K2MgGeS4 (100) (C2, #5), 10.6 Å film
functional: SevenNet-l3i5 (machine-learned potential)
surface energy: 0.25 J/m2

Nb2Co2In (101) (P4/mbm, #127), 5.6 Å film
functional: DFT (PBEsol)
surface energy: 2.25 J/m2